DFT results

Compound; Case; Theory; Remark; O 1s core-level shift with respect to O bound to 2 H atoms in gaseous H₂O [eV]; O 1s XPS shift due to initial-state effects, relative to O with 2 bonded H neighbors in H₂O vapor [eV]; Final-state term of ΔBE(O 1s) vs. gas-phase H₂O (reference O bonded to 2 H) [eV]
OH-terminated anatase TiO₂(001) (4.7 terminal OH nm⁻²); "O atom (in F2HOTi; bonded to H and Ti, and to Ti of the surface; donating an H bond to O) of the adsorbed product of the step O-TiF3* + H2O → O-TiF2(OH)* + HF (earlier: TiF4 binds at O-H and loses F as HF), areal coverage of 0.78 per square nanometer"; r2SCAN ΔSCF on r2SCAN+rVV10 geometries; "not checked against measurements; the real surface's full reconstruction is left out; the product may have lower forms"; -3.17; 0.66; -3.83